ZrTiSi2 (space group Pmn21) was studied in DFT-PBE, where its formation energy equals -0.84 eV/atom.
The neutral H interstitial in low cristobalite (silicon(IV) oxide) (24-atom host supercell) was studied in HSE06@PBE, where its calculated width of the largest electronic gap close to E_F equals 5.265 eV, its calculated electronic gap between occupied and empty levels equals 5.265 eV, its cell spin magnetic moment equals 1 μB and its max. atomic spin moment m_s equals 0.263 μB. In experiments on undoped SiO2 (phase not stated), the band gap is 9.0 eV (indirect).
Within DFT-PBEsol, the (010) surface of Ge2BiSbTe5 (space group Cm) (6.1 Å film) is found to have an E_vac − E_VBM of 4.48 eV.
Within PBE0+D3(BJ), the (100) surface of Hf2N2O (space group C2/m) (11.1 Å film) is found to have a calculated direct gap E_g,dir of 4.104 eV.
Mg4SiGe3N8 (space group P1) was studied in SevenNet-l3i5+D3(BJ) (machine-learned potential), where its formation energy equals -0.88 eV/atom.
Within DFT-PBEsol, a neutral Ga-on-Al antisite defect in ordered Al0.75Ga0.25N (space group No. 221) (32 atoms per supercell, pure elements as reference) is found to have an E_form of 2.52 eV.
The (110) facet of NaCl-type rubidium hydride (4.2 Å slab) was studied in PBE+D4, where its electron affinity χ equals 0.87 eV.
Within DFT-PBEsol, the (11-20) facet of ZrTaC2 (space group No. 166) (9.6 Å slab) is found to have a surface energy of 3.62 J/m^2.
A nanosheet of ordered WS0.5Se1.5 (space group No. 12) (2 monolayers) was studied in GLLB-SC, where its calculated direct gap E_g,dir equals 2.015 eV.
Within DFT (LDA), a neutral missing S atom (next to 1 Hf and 2 Sn) in HfSn3S8 (space group No. 166) (24-atom host supercell) is found to have a calculated electronic gap between occupied and empty levels of 0.000 eV.
Within AM05, a Cl substitutional on O in B1 strontium monoxide (1 of 16 replaced) (remark: doubtful: the moment doesn't fit the electron count, so bands are partly filled on this k-mesh) is found to have a cell spin magnetic moment of 0.776 μB and a max. atomic spin moment m_s of 0.022 μB.
Within DFT (LDA), a neutral missing Sn atom (next to 4 Ge) in ordered Sn0.5Ge0.5 (space group No. 164) (32-atom host supercell) is found to have a density of states within about 0.4 eV of the Fermi energy of 0.191 states/eV per atom.
Within DFT-PBE, Nb5SiC6 (space group No. 157) (remark: doubtful: the cell and its end members may not have kept one structure) is found to have a mixing enthalpy with respect to P63mc SiC and P63mc NbC of 184.9 meV per atom.
Within DFT-r2SCAN, the (100) facet of V3B4 (space group No. 71) (4.4 Å slab) is found to have a work function of 4.75 eV.
Within DFT-PBE, KCuBi2O6 (space group No. 155) is found to have a max. atomic spin moment m_s of 0.122 μB.
Within DFT-PBE, the (001) facet of GeSi2 (space group No. 15) (16.2 Å thick hydrogen-passivated film) is found to have a surface formation energy with respect to the bulk and H2 molecules of 0.157 J/m^2.
Within PBE+D3(BJ), a Si substitutional on Ga (next to 1 In and 3 Se) in In2Ga2Se3Te (space group No. 156) (1 of 8 replaced) (remark: doubtful) is found to have an energy of substitution of 1.53 eV.
The (11-20) facet of ordered Sn0.25Ge0.75 (space group No. 156) (4.2 Å thick hydrogen-passivated film) was studied in DFT-PBE, where its electron affinity χ equals 2.93 eV.
The (10-10) facet of YSc2N3 (space group No. 164) (11.3 Å slab) was studied in DFT-PBEsol, where its work function equals 3.64 eV.
The (001) facet of TiTa2Si6 (space group No. 21) (13.1 Å slab) was studied in DFT-PBEsol, where its work function equals 4.19 eV.
The (11-20) surface of ZnGaPS (space group R3m) (7.6 Å film) was studied in DFT-r2SCAN (remark: doubtful: it includes the strain energy of another functional's geometry), where its surface energy equals 0.72 J/m^2.
Within DFT-PBEsol, the (100) facet of SnPbGe2 (space group No. 31) (6.6 Å slab) is found to have a ⟨d_NN⟩ of 2.710 Å, a separation of the film's two opposite outermost atomic planes of 5.192 Å and a separation of the closest pair of atoms of 2.677 Å.
The (10-10) facet of Ag2Ga (space group No. 189) (6.8 Å slab) was studied in DFT-PBE, where its surface energy equals 0.74 J/m^2.
A neutral Se-on-Sb antisite defect (site 2 of 4) in ordered Sb2Te2.5Se0.5 (space group No. 1) (30-atom host supercell) was studied in PBE+D3(BJ), where its avg. 1NN radial relaxation around the defect (+ outward, − inward) equals 0.052 Å and its maximum host-atom displacement equals 0.390 Å.